DFT results

MACE-MPA-0 (machine-learned potential) predicts that CdZnTi2O6 (space group R3) has a C44 of 27.76 GPa, a ν_VRH of 0.362, a longitudinal wave speed cL in a polycrystal of 6.410 km/s, a polycrystalline transverse sound velocity of 2.979 km/s and a Debye temperature (elastic) of 443.3 K.

PET-MAD-S 1.6 (machine-learned potential) predicts that Li2SiWO6 (space group P4/m) has a C44 of 108.8 GPa.

GGA-PBE gives fluorite-type lanthanum dihydride (space group Fm-3m) a C44 of 47.24 GPa, a ν_VRH of 0.271, a longitudinal wave speed cL in a polycrystal of 4.568 km/s, a polycrystalline transverse sound velocity of 2.562 km/s and a Debye temperature (elastic) of 343.3 K. As measured, LaH2 (Fm-3m) has a Debye temperature of 243 K.

PET-MAD-S 1.6+D3(BJ) (machine-learned potential) gives Ca4CI4 (space group I4/mmm) a C44 of 29.61 GPa, a ν_VRH of 0.257, a longitudinal wave speed cL in a polycrystal of 4.006 km/s, a polycrystalline transverse sound velocity of 2.291 km/s and a Debye temperature (elastic) of 247.2 K.